First-principles data

Formula & Space group & Case & Theory & Remark & Maximum saddle-point energy along the path, referenced to the guest atom on a substitutional site [eV] \\
\hline
hexagonal zirconium (Zr) & P6$_{3}$/mmc, hexagonal & Be diffusing interstitially & PBEsol on r2SCAN geometries & the same calculation in r2SCAN missed its lab check & 1.31 \\
hexagonal titanium (Ti) & P6$_{3}$/mmc, hexagonal & Be diffusing interstitially & r²SCAN & this method missed its lab check & 1.88 \\